Computed values

## Br6 Ca1 Cs2 Mn1 [P3̄m1]
HSE results
computed band-gap energy: 4.63 eV